Simulation summary

gas-phase reaction TaEtF4 → TaHF4 + C2H4 by transition-state theory on r2SCAN-D4//PBE0-D3(BJ) (remark: not checked against measurements; the saddle lies below the separated products) → log10 of the first-order rate coefficient at the high-pressure limit, in s⁻¹, at 200 °C -3.4, log10 of the first-order rate coefficient at the high-pressure limit, in s⁻¹, at 300 °C -0.6, log10 of the first-order rate coefficient at the high-pressure limit, in s⁻¹, at 400 °C 1.4